Computed values

* L12 ScGa3 in Pm-3m: DFT-PBE density of states within about 0.2 eV of the Fermi level 0.438 states/eV per atom, shear modulus (Hill average) 36.82 GPa, Young's modulus (Hill average) 94.61 GPa, elastic constant C11 127.1 GPa, elastic constant C12 46.38 GPa, elastic constant C44 34.63 GPa